SiO2(101) (α-cristobalite, OSiMe3: 2.4 nm⁻², OH: 2.4 nm⁻²), N atom (in a molecule with no bond to the surface; bonded to C and Mo; one of 2 alike) of intact adsorbed Mo(NtBu)2(NMe2)2, adsorbate coverage of 0.61 per nm² by HSE06 ΔSCF on r2SCAN+rVV10 geometries (remark: not checked against measurements; one of several forms of this termination) => core-level N 1s binding-energy shift (relative to N bonded to C and Mo in gaseous Mo(NtBu)2(NMe2)2) -0.79 eV
β-Si3N4(0001) with 6.0 NH2 and 6.0 NH per nm², N atom (in C6H20N4Ta; bonded to 2 C and Ta; one of 3 alike) of the adsorbed product of the step N-Ta(NMe2)4* + NH3 → N-Ta(NH2)(NMe2)3* + HNMe2 (earlier: Ta(NMe2)5 binds at N-H and loses NMe2 as HNMe2), coverage 0.67 per nm² by HSE06 ΔSCF on r2SCAN+rVV10 geometries (remark: not checked against measurements; the product may have lower forms) => core-level N 1s binding-energy shift (relative to N bonded to 2 C and Ta in gaseous Ta(NMe2)5, a mean over 5 such atoms) -0.94 eV
OH-terminated amorphous Al2O3 (7.2 OH nm⁻²), N atom (in C12H31MoN4; bonded to C and Mo; one of 2 alike) of reacted Mo(NtBu)2(NMe2)2 (turned into C12H31MoN4 (with H from the slab, on O)), adsorbate coverage of 0.45 per nm² by HSE06 ΔSCF on r2SCAN+rVV10 geometries (remark: not checked against measurements; one small patch, and a learned potential made the glass; the surface is metastable, as it has a lower form; other products may be lower) => core-level N 1s binding-energy shift (relative to N bonded to C and Mo in gaseous Mo(NtBu)2(NMe2)2) 0.70 eV
w-aluminum nitride, beryllium atom occupying an aluminum lattice site (BeAl), charge -1, atom: N with 1 Be at 1.83 Å and 3 Al at 1.86 Å, 1.8 Å from the defect by r2SCAN ΔSCF (remark: such values missed their lab check) => core-level N 1s binding-energy shift (relative to the perfect crystal) -1.01 eV, initial-state part of the N 1s shift (relative to the perfect crystal) -0.98 eV, final-state (screening) part of the N 1s shift (relative to the perfect crystal) -0.03 eV
hydroxylated monoclinic HfO2(-111) surface (2.3 terminal OH/nm², 2.3 bridging OH/nm²), N atom (in C10H31N5Ta; bonded to 2 C and Ta; one of 4 alike) of reacted Ta(NMe2)5 (turned into C10H31N5Ta (with H from the slab, on Hf and O)), adsorbate coverage of 0.76 per nm² by HSE06 ΔSCF on r2SCAN+rVV10 geometries (remark: not checked against measurements; other products may be lower) => core-level N 1s binding-energy shift (relative to N bonded to 2 C and Ta in gaseous Ta(NMe2)5, a mean over 5 such atoms) -0.60 eV
Si3N4-covered Si(111), N atom (bonded to 1 H at 1.01 Å and 2 Si at 1.69 to 1.73 Å; 3.2 Å from the defect's centre; 5.0 Å into the amorphous Si3N4 from the other interface) at an N vacancy (charge 0; spin moment 1 μB; 4.2 Å into the amorphous Si3N4 from the interface) in a stack by r2SCAN ΔSCF on HSE06 geometries (remark: atoms' shifts narrowly missed their lab check; one small model of the interface; the mean of any spin-split line; atoms move off their sites) => core-level N 1s binding-energy shift (relative to the same atom without the defect) -2.00 eV
Si3N4 on the polar faces of GaN, N atom (bonded to 3 Si at 1.71 to 1.83 Å; 4.8 Å from the defect's centre; 5.3 Å into the amorphous Si3N4 from the interface at the N face (000-1) of GaN) at an N vacancy (charge -1; 5.1 Å into the amorphous Si3N4 from the interface at the Ga face (0001) of GaN) in a stack by PBEsol ΔSCF on HSE06 geometries (remark: atoms' shifts narrowly missed their lab check; one small model of the interface; includes a wider rearrangement of the stack; atoms move off their sites; a lower structure may be missing) => core-level N 1s binding-energy shift (relative to the same atom without the defect) -0.42 eV, initial-state part of the N 1s shift (relative to the same atom without the defect) -0.38 eV, final-state (screening) part of the N 1s shift (relative to the same atom without the defect) -0.04 eV
dimerized Si(100) (2×1) fully covered by OH/H pairs, one per dimer, with the OH groups in line along one side of the row, N atom (in a molecule with no bond to the surface; bonded to 3 C; accepting an H bond from O) of intact adsorbed NMe3, adsorbate coverage of 0.85 per nm² by r2SCAN ΔSCF on r2SCAN+rVV10 geometries (remark: not checked against measurements; the surface is metastable, as it has a lower form) => core-level N 1s binding-energy shift (relative to N bonded to 3 C in gaseous NMe3) -0.22 eV, initial-state part of the N 1s shift (relative to N bonded to 3 C in gaseous NMe3) 1.22 eV, final-state (screening) part of the N 1s shift (relative to N bonded to 3 C in gaseous NMe3) -1.44 eV
Al0.25Ga0.75N grown pseudomorphically on GaN(0001), N atom (bonded to 1 Al at 1.89 Å and 3 Ga at 1.95 to 1.96 Å; 3.2 Å from the defect's centre; 1.0 Å into the Al0.25Ga0.75N from the interface at the Ga face (0001) of GaN) at an N vacancy (charge 0; spin moment 1 μB; 1.6 Å into the GaN from the interface at the Ga face (0001) of GaN) in a stack by HSE06 ΔSCF (remark: atoms' shifts narrowly missed their lab check; one small model of the interface; the alloy is an ordered stand-in; the mean of any spin-split line) => core-level N 1s binding-energy shift (relative to the same atom without the defect) -0.21 eV